First-principles data

Calculations on a surface Zn atom (bonded to 3 O, and to Cl of the adsorbate; 0.8 Å below the adsorbate-free surface's top heavy atom) beside intact adsorbed Si2Cl6 on amorphous InGaZnO4 with 6.9 OH groups/nm² (coverage 0.86 per nm²) with PBEsol ΔSCF on r²SCAN+rVV10 geometries (remark: its lab check passed, but had no case like this; one small patch, and a learned potential made the glass; the surface is metastable, as it has a lower form; at best metastable, as a reacted form is lower; a bond of the surface opens) yield a Zn 2p3/2 binding energy shift relative to the substrate peak of 0.85 eV. With r²SCAN ΔSCF on r²SCAN+rVV10 geometries, we obtain for a surface Zn atom (bonded to 3 F and O, and to Cl of the adsorbate; 1.4 Å below the adsorbate-free surface's top heavy atom; Zn-F 1.93 to 2.13 Å, Zn-O 2.05 Å, Zn-adsorbate Cl 2.30 Å) beside reacted HfCl4 (split into Cl3Hf (on F, O and Zn) and Cl (on Zn)) on fluorinated wurtzite ZnO(10-10), with 11.9 F per nm² (coverage 0.75 per nm²) (remark: its lab check passed, but had no case like this; the surface is metastable, as it has a lower form; other products may be lower) a Zn 2p3/2 binding energy shift relative to the substrate peak of 1.08 eV, an initial-state component of the Zn 2p3/2 binding energy shift with respect to the substrate line of 0.42 eV and a core-hole screening contribution to the Zn 2p3/2 BE shift relative to the substrate signal of 0.66 eV.